Computed values

Within harmonic transition-state theory on RPBE//rev-vdW-DF2, the reaction cyclo[CH(SiCl3)CHCHCHCH]* → cyclo[CH(SiCl2)CHCHCHCH]* + Cl* on Si-terminated C49-TiSi2(021) (axes a < c < b) (remark: DFT didn't follow the whole path; the reactant is unbound in this method, so this means little) is found to have a 200 °C forward rate constant, log10(k/s⁻¹) of -2.5, a 300 °C forward rate constant, log10(k/s⁻¹) of -0.1 and a 400 °C forward rate constant, log10(k/s⁻¹) of 1.5.
Within harmonic transition-state theory on RPBE//rev-vdW-DF2, the reaction SiF2I* → SiFI* + F* on Si-terminated IrSi(011) (axes b < a < c) is found to have a 200 °C forward rate constant, log10(k/s⁻¹) of 7.3, a 300 °C forward rate constant, log10(k/s⁻¹) of 8.2, a 400 °C forward rate constant, log10(k/s⁻¹) of 8.8 and a base-10 logarithm of the per-site reverse rate constant in s⁻¹ at 300 °C and unit coverages of 3.3.
Within harmonic transition-state theory on optB88-vdW//rev-vdW-DF2, the reaction NbHCp2* → NbH(Cp)* + (Cp)* on Si-terminated NbSi2(10-12) (remark: the same calculation in rev-vdW-DF2 missed its lab check on barriers; the barrier may be far too high, as the path may not begin at the reactant's lowest pose; the saddle is mainly another motion than the bond's breaking) is found to have a 200 °C forward rate constant, log10(k/s⁻¹) of 0.0, a 300 °C forward rate constant, log10(k/s⁻¹) of 2.4, a 400 °C forward rate constant, log10(k/s⁻¹) of 4.0 and a base-10 logarithm of the per-site reverse rate constant in s⁻¹ at 300 °C and unit coverages of -6.6.
Within harmonic transition-state theory on RPBE//rev-vdW-DF2, the elementary step Si3H8* + * → SiH3SiH2SiH2* + H* on CoSi2(111) with Si termination (remark: an adsorbed state has a lower form, perhaps behind a barrier; the saddle is mainly another motion than the bond's breaking; the reactant is unbound in this method, so this means little) is found to have a 200 °C forward rate constant, log10(k/s⁻¹) of 8.9, a 300 °C forward rate constant, log10(k/s⁻¹) of 9.6 and a 400 °C forward rate constant, log10(k/s⁻¹) of 10.0.